Calculated properties

BaCo2Si2 in I4/mmm | DFT-r2SCAN | 450 nm reflectance: 41 % | 550 nm reflectance: 38 % | 633 nm reflectance: 41 % | 650 nm reflectance: 45 %
Mg7InGa5 in Imm2 | DFT-r2SCAN | plasma frequency ωp: 5.83 eV | root-mean-square Fermi velocity: 8.28 ×10⁵ m/s | bulk resistivity × electron mean free path: 12.9 ×10⁻¹⁶ Ω m² | minimum plasma frequency: 4.53 eV | plasma frequency along the direction where it is highest: 6.65 eV | ρλ along the most favorable axis: 10.6 ×10⁻¹⁶ Ω m²
Sc5Pd4Sn in P4/mmm | DFT-r2SCAN | density of states at the Fermi level with spin-orbit coupling: 0.64 per eV per atom
ordered K0.5Na1.5RhO3 in C2/m | DFT-r2SCAN | total magnetic moment per atom: 0.0 μB per atom